A neutral potassium self-interstitial in trigonal KNiIrCl6 in P312, No. 149 (27-atom supercell) was studied in r²SCAN, where its net spin magnetic moment per cell equals 5 Bohr magnetons and its maximum local spin moment equals 1.441 Bohr magnetons.
Titanium substituting for yttrium in rhombohedral YLuO3 in R-3, No. 148 (on 1 of 6 sublattice sites) was studied in HLE17, where its net spin magnetic moment per cell equals 1 Bohr magnetons and its maximum local spin moment equals 0.921 Bohr magnetons.
Within HLE17, strontium substituting for potassium in tetragonal K2NaMnCl6 in I4/m, No. 87 (on 1 of 6 sublattice sites) (remark: doubtful: the moment doesn't fit the electron count, so bands are partly filled on this k-mesh) is found to have a net spin magnetic moment per cell of 1.142 Bohr magnetons and a maximum local spin moment of 4.574 Bohr magnetons.
Bromine substituting for fluorine (site 2 of 3) in monoclinic CaCrF5 in C2/c, No. 15 (on 1 of 20 sublattice sites) was studied in DFT-LDA, where its net spin magnetic moment per cell equals 12 Bohr magnetons and its maximum local spin moment equals 2.977 Bohr magnetons.